compound; space group; case; functional; remark; surface energy [J/m²]
Ga3InN2As2; P3m1; (11-20) surface, 9.1 Å thick; PBEsol; doubtful: the cells may differ in a second way, such as a distortion that only some of them made, so their differences needn't come from the stated change; -0.11
InPd2Mg3; P4/mmm; (110) surface, 8.7 Å thick; PBEsol; -; 1.09
HfB; Cmcm; (100) surface, 10.5 Å film; optB88-vdW; doubtful: it includes the strain energy of another functional's geometry; 3.02
GaZn2LaGe; Imm2; (010) surface, 8.6 Å thick; r2SCAN; -; 0.94